Rb2NiS2 [Immm], (010) surface, 10.7 Å film / DFT-LDA (remark: doubtful: it includes the strain energy of another functional's geometry) / specific surface energy 0.67 J/m^2
ThNAt [P4/nmm] / HSE06+D3(BJ) / theoretical smallest direct gap 3.551 eV / mh* (harmonic average over directions) 0.404 mₑ